Computed values

the Ag<sub>2</sub>Pd<sub>7</sub>(10-10) surface [P-31m] (film 8.3 angstroms in thickness) was studied in r2SCAN, where its N(E) within ~0.2 eV of E<sub>F</sub> equals 1.443 states/eV per atom.